Ta2Se [C2/m]
functional: r²SCAN, for the best-conducting or the mean polarisation
remark: above a zero of ε1 at 1.06 eV that is too damped to count
energy of the first plasmon for the polarisation of highest conductivity or averaged over polarisations: 22.12 eV

Ti₂SiN [P6₃/mmc, no. 194]
functional: r²SCAN, for the best-conducting or the mean polarisation
remark: above a zero of ε1 at 1.80 eV that is too damped to count
energy of the first plasmon for the polarisation of highest conductivity or averaged over polarisations: 16.32 eV

Sc₄GeS₃ [I4/mmm, no. 139]
functional: r²SCAN, for the best-conducting or the mean polarisation
remark: above a zero of ε1 at 1.45 eV that is too damped to count
energy of the first plasmon for the polarisation of highest conductivity or averaged over polarisations: 18.77 eV

MnNi₆Ge [Fm3̄m, no. 225]
functional: r²SCAN, for the best-conducting or the mean polarisation
remark: above a zero of ε1 at 0.46 eV that is too damped to count
energy of the first plasmon for the polarisation of highest conductivity or averaged over polarisations: 14.01 eV

YSc₂Te₄ [C2/m, no. 12]
functional: r²SCAN+rVV10, for the best-conducting or the mean polarisation
remark: above a zero of ε1 at 0.67 eV that is too damped to count
energy of the first plasmon for the polarisation of highest conductivity or averaged over polarisations: 15.94 eV

NaBaNb₂O₆ [P4/mmm, no. 123]
functional: r²SCAN, for the best-conducting or the mean polarisation
energy of the first plasmon for the polarisation of highest conductivity or averaged over polarisations: 1.79 eV

LaFe₂Ge₂ [I4/mmm, no. 139]
functional: r²SCAN, for the best-conducting or the mean polarisation
remark: above a zero of ε1 at 0.81 eV that is too damped to count
energy of the first plasmon for the polarisation of highest conductivity or averaged over polarisations: 15.06 eV

Ti3NbIr2 [P4mm]
functional: r²SCAN, for the best-conducting or the mean polarisation
remark: above a zero of ε1 at 0.54 eV that is too damped to count
energy of the first plasmon for the polarisation of highest conductivity or averaged over polarisations: 11.09 eV

Zr₆MnTe₂ [P6̄2m, no. 189], wavelength: 633, thickness: 10
functional: r²SCAN, for the best-conducting or the mean polarisation
remark: above a zero of ε1 at 0.94 eV that is too damped to count
energy of the first plasmon for the polarisation of highest conductivity or averaged over polarisations: 17.65 eV

TiIr₃Al₂ [P3̄m1, no. 164]
functional: r²SCAN, for the best-conducting or the mean polarisation
remark: above a zero of ε1 at 0.61 eV that is too damped to count
energy of the first plasmon for the polarisation of highest conductivity or averaged over polarisations: 20.79 eV

Sc₃SnN [Pm3̄m, no. 221]
functional: r²SCAN, for the best-conducting or the mean polarisation
remark: above a zero of ε1 at 0.67 eV that is too damped to count
energy of the first plasmon for the polarisation of highest conductivity or averaged over polarisations: 14.83 eV

Nb₈Fe [Fmmm, no. 69]
functional: r²SCAN+rVV10, for the best-conducting or the mean polarisation
energy of the first plasmon for the polarisation of highest conductivity or averaged over polarisations: 11.63 eV

CaNi3 [R-3m]
functional: r²SCAN+rVV10, for the best-conducting or the mean polarisation
energy of the first plasmon for the polarisation of highest conductivity or averaged over polarisations: 9.37 eV

Cu₃In [P6₃/mmc, no. 194]
functional: r²SCAN, for the best-conducting or the mean polarisation
remark: above a zero of ε1 at 2.44 eV that is too damped to count
energy of the first plasmon for the polarisation of highest conductivity or averaged over polarisations: 12.61 eV

Ba₄GaO [P2₁/m, no. 11]
functional: r²SCAN, for the best-conducting or the mean polarisation
remark: above a zero of ε1 at 0.18 eV that is too damped to count
energy of the first plasmon for the polarisation of highest conductivity or averaged over polarisations: 5.20 eV

HfNb₂C [Cmmm, no. 65]
functional: r²SCAN, for the best-conducting or the mean polarisation
remark: above a zero of ε1 at 1.59 eV that is too damped to count
energy of the first plasmon for the polarisation of highest conductivity or averaged over polarisations: 19.94 eV